Computed values

monoclinic RbTlFeBr4 [P21, monoclinic] was studied in r2SCAN+U+rVV10 shifted to the HSE06 gap, where its refractive index in the long-wavelength limit equals 1.87, its optical dielectric constant equals 3.51, its index of refraction at 589 nm equals 1.92, its birefringence in the long-wavelength limit equals 0.048, its birefringence at a wavelength of 589 nm equals 0.055 and its Abbe number equals 23.

Within r2SCAN shifted to the HSE06 gap, rhombohedral CaBi2PdO6 [R3, rhombohedral] is found to have a refractive index in the long-wavelength limit of 2.51, an optical dielectric constant of 6.32, an index of refraction at 589 nm of 2.72, a birefringence in the long-wavelength limit of 0.074, a birefringence at a wavelength of 589 nm of 0.117 and an absorption threshold for vertical transitions at α = 1 μm⁻¹ of 2.55 eV.

monoclinic Ca4Bi2O [P21/m, monoclinic] was studied in r2SCAN+rVV10 shifted to the HSE06 gap, where its refractive index in the long-wavelength limit equals 3.17, its optical dielectric constant equals 10.1, its index of refraction at 589 nm equals 3.85, its birefringence in the long-wavelength limit equals 0.220, its birefringence at a wavelength of 589 nm equals 0.366 and its absorption threshold for vertical transitions at α = 1 μm⁻¹ equals 0.82 eV.

monoclinic Ca2Ti2SnO8 [C2/m, monoclinic] was studied in r2SCAN shifted to the HSE06 gap, where its refractive index in the long-wavelength limit equals 1.97, its optical dielectric constant equals 3.89, its index of refraction at 589 nm equals 2.02, its birefringence in the long-wavelength limit equals 0.122, its birefringence at a wavelength of 589 nm equals 0.138 and its Abbe number equals 29.

Within r2SCAN+rVV10 shifted to the HSE06 gap, triclinic C10H4Cl5NO2S [P-1, triclinic] is found to have a refractive index in the long-wavelength limit of 1.87, an optical dielectric constant of 3.50, an index of refraction at 589 nm of 1.95, a birefringence in the long-wavelength limit of 0.284, a birefringence at a wavelength of 589 nm of 0.372 and an Abbe number of 14.

C10H22Br2N4O2 [P-1] was studied in r2SCAN+rVV10 shifted to the HSE06 gap, where its refractive index in the long-wavelength limit equals 1.67, its optical dielectric constant equals 2.80, its index of refraction at 589 nm equals 1.69, its birefringence in the long-wavelength limit equals 0.084, its birefringence at a wavelength of 589 nm equals 0.090 and its Abbe number equals 47.

tetragonal Sm2Hf2O5S2 [I4/mmm, tetragonal] was studied in r2SCAN shifted to the HSE06 gap, where its refractive index in the long-wavelength limit equals 2.19, its optical dielectric constant equals 4.79, its index of refraction at 589 nm equals 2.26, its birefringence in the long-wavelength limit equals 0.006, its birefringence at a wavelength of 589 nm equals 0.013 and its Abbe number equals 25.

tetragonal In2Te2S [I41md, tetragonal] was studied in r2SCAN+rVV10 shifted to the HSE06 gap, where its refractive index in the long-wavelength limit equals 2.46, its optical dielectric constant equals 6.05, its index of refraction at 589 nm equals 2.89, its birefringence in the long-wavelength limit equals 0.027, its birefringence at a wavelength of 589 nm equals 0.297 and its absorption threshold for vertical transitions at α = 1 μm⁻¹ equals 1.96 eV.

CsBiSeS [R3m] was studied in r2SCAN shifted to the HSE06 gap + spin-orbit coupling, where its refractive index in the long-wavelength limit equals 2.97, its optical dielectric constant equals 8.81, its index of refraction at 589 nm equals 3.78, its birefringence in the long-wavelength limit equals 0.260, its birefringence at a wavelength of 589 nm equals 0.734 and its absorption threshold for vertical transitions at α = 1 μm⁻¹ equals 1.70 eV.

Within r2SCAN shifted to the HSE06 gap, monoclinic Gd4B4O11F2 [C2/c, monoclinic] is found to have a refractive index in the long-wavelength limit of 1.80, an optical dielectric constant of 3.23, an index of refraction at 589 nm of 1.81, a birefringence in the long-wavelength limit of 0.031, a birefringence at a wavelength of 589 nm of 0.032 and an Abbe number of 81.

orthorhombic Be4H7Br [Pmn21, orthorhombic] was studied in r2SCAN shifted to the HSE06 gap, where its refractive index in the long-wavelength limit equals 1.74, its optical dielectric constant equals 3.04, its index of refraction at 589 nm equals 1.77, its birefringence in the long-wavelength limit equals 0.030, its birefringence at a wavelength of 589 nm equals 0.032 and its Abbe number equals 39.

Within r2SCAN+rVV10 shifted to the HSE06 gap, trigonal K6Po2O [P-3m1, trigonal] is found to have a refractive index in the long-wavelength limit of 2.04, an optical dielectric constant of 4.17, an index of refraction at 589 nm of 2.29, a birefringence in the long-wavelength limit of 0.021, a birefringence at a wavelength of 589 nm of 0.043 and an absorption threshold for vertical transitions at α = 1 μm⁻¹ of 2.15 eV.